DFT results

Crystal  Symmetry  Method  Remark  Mixing energy relative to Mo<sub>2</sub>SeTe<sub>3</sub> and W<sub>2</sub>SeTe<sub>3</sub> in the Pmm2 structure [meV/atom]
MoWSeTe3  Pmm2  PET-OMat-S (machine-learned potential)  doubtful: it includes the strain energy of another functional's geometry  -3.613